compound	symmetry	theory	calculated density [g/cm³]	signed distance to the hull of all other phases (positive above) [meV atom⁻¹]	E_coh [eV/atom]	total DOS at the Fermi energy [per eV per atom]	experiment
pyrite-type OsSe₂	-	r2SCAN+rVV10	10.94	-119	4.95	0.02	cohesive energy 4.42 eV per atom (heats of formation)
orthorhombic Co4 Ge1 Nb5	Imma, orthorhombic	r²SCAN	8.81	71	5.67	0.81	-